DFT results

TPSS gives Mo3TeSSe4 (Cm, monoclinic) (remark: doubtful: it includes the strain energy of another functional's geometry) a formation energy referenced to the Cm phases of Mo3S2Se4 and Mo3Te2Se4 of -1.915 meV per atom.